Within LAK, Ir4Bi4TeS3 in R3 is found to have a hole mass (harmonic mean over directions) of 0.410 m_e and a median energy of the optical transitions of 2.751 eV. HfTi2Fe3Rh3Ga3 in Imm2, no. 44 (fixed HfTi2Fe3Co3Ga3 cell) was studied in DFT (r2SCAN), where its density of states within about 0.4 eV of the Fermi level equals 0.199 states/eV per atom. ScCr8CoSi2 in I41/amd was studied in DFT-PBE, where its lattice constant a equals 9.936 Å and its lattice constant c equals 6.252 Å. Within vdW-DF-cx, carbon diselenide (CSe2) in Pnma, no. 62 is found to have a volume of 30.9 Å³ per atom. Within SevenNet-0 (machine-learned potential), Sc3TiPd12 in P-3m1, no. 164 is found to have a volume of 15.9 Å³ per atom. TaMo6 in Fmmm, no. 69 was studied in DFT-PBEsol, where its volume equals 15.6 Å³ per atom. Within r2SCAN+rVV10, Mn3Ni2IrSi6 in C2/m, no. 12 is found to have an energy of formation of -0.31 eV per atom. Within DFT-PBEsol, La3Pt2N3P2 in I4/mmm, no. 139 is found to have a volume of 16.7 Å³ per atom. Within SG4, C2H3AgClN in P21/m, no. 11 (at a pressure of 3 GPa) is found to have a mean electron mass of 1.75 electron masses. WTi2S6 in P-6m2 (on the lattice of WMo2S6) was studied in BEEF-vdW (remark: doubtful: so small a gap may close between the k-points), where its calculated band gap equals 0.04 eV. Within BEEF-vdW, Hf5Ti3W6 in Pm is found to have a density of states within about 0.4 eV of the Fermi level of 1.276 states/eV per atom. Within N12, CdSn3S3Te in R3m, no. 160 is found to have a calculated smallest direct gap of 1.772 eV. Within DFT-PBEsol, Sr3CaSe4 in Pm-3m (+3.38% shear strain between [110] and [001]) is found to have a calculated band gap of 1.91 eV. Within MGGAC, Ni2SnBi in P3m1 is found to have a density of states within about 0.4 eV of the Fermi level of 0.505 states/eV per atom. Pt5FeZn4 in P4/mmm, no. 123 was studied in PBEsol+DMFT, where its largest lasting moment of a d shell in the paramagnet equals 2.810 μB and its largest instantaneous moment of a d shell equals 2.959 μB. KClF6 in R-3m, no. 166 ((11-20) plane strained biaxially by +0.8%) was studied in hybrid DFT (HSE06), where its strain normal to the (11-20) plane equals -0.565 %. C4H10N4O2 in P-1 (at 2 GPa) was studied in HSE06+D3 (remark: doubtful: the cell may not be fully relaxed), where its calculated band gap equals 6.30 eV. MgCdHg2Se4 in P3m1, no. 156 (30% unlike-species pairs, P3m1 ordering) was studied in hybrid DFT (HSE06), where its calculated band gap equals 0.72 eV. Within GW (G0W0 from PBEsol), demicheleite-(Br) (BiSBr) in Pnma is found to have a calculated band gap of 2.68 eV. In experiments on it, the band gap is 1.88 eV (SbSI type). Within HISS, Cu2TiN2 in P-3m1, no. 164 is found to have a density of states within about 0.2 eV of the Fermi level of 0.100 states/eV per atom, a shear modulus (Hill average) of 100.4 GPa, a Young's modulus (Hill average) of 253.8 GPa, an elastic constant C11 of 394.3 GPa, an elastic constant C12 of 112.8 GPa and an elastic constant C13 of 123.2 GPa. Ti4TaC5 in I4/m, no. 87 (fixed Zr4TaC5 cell) was studied in DFT-PBEsol, where its density of states within about 0.2 eV of the Fermi level equals 0.269 states/eV per atom, its shear modulus (Hill average) equals 113.9 GPa, its Young's modulus (Hill average) equals 255.6 GPa, its elastic constant C11 equals 239.2 GPa, its elastic constant C12 equals 33.29 GPa and its elastic constant C13 equals 63.58 GPa. Sn2VTe4 in P-1 was studied in hybrid DFT (HSE06), where its net moment equals 0.00 μB per atom. anti-K2NiF4-type Ca4Bi2O (+3.6% shear deformation between [001] and [100]) was studied in GLLB-SC, where its mean electron mass equals 0.26 electron masses. Within DFT (r2SCAN), Ti4CrFe3 in P4/mmm, no. 123 is found to have a volume of 12.9 Å³ per atom. Within HSE06+BSE, SrSnP2O8 in C2/m, no. 12 is found to have a binding energy of the lowest direct exciton of 1.273 eV and a refractive index at 589 nm with excitons of 1.715. HfZrVS6 in Cm, no. 8 (alternating spin-up and spin-down (010) planes) was studied in r2SCAN+D3(BJ), where its volume equals 21.1 Å³ per atom. MoRu3Si2 in P4/mmm, no. 123 was studied in optB88-vdW, where its density of states within about 0.2 eV of the Fermi level equals 0.447 states/eV per atom. Ti4CN in Cmmm (on the lattice of Hf4CN) was studied in hybrid DFT (HSE06), where its density of states within about 0.2 eV of the Fermi level equals 0.458 states/eV per atom. perovskite MgGeO3 in Pnma was studied in GW (G0W0 from r2SCAN), where its onset of strong absorption (10 per μm) equals 6.366 eV, its reflectance at 589 nm equals 8.255 %, its refractive index at 589 nm equals 1.806, its extinction coefficient at 589 nm equals 0.000, its refractive index at 193 nm equals 2.114 and its extinction coefficient at 193 nm equals 0.164. Measurements on MgGeO3 (phase not stated) find a refractive index of 1.759 (at 589 nm, greatest principal value). Within DFT-PBEsol, BaCuN in C2/c is found to have an energy of formation of -0.46 eV per atom. In2Al4P5Sb in P3m1, no. 156 ((10-10) plane strained biaxially by +1%) was studied in PET-MAD-S 1.6 (machine-learned potential), where its volume equals 23.9 Å³ per atom. Within hybrid DFT (HSE06), Pb4GeSe3Te2 in R-3m, no. 166 is found to have a calculated smallest direct gap of 0.685 eV and a hole mass (harmonic mean over directions) of 0.116 m_e.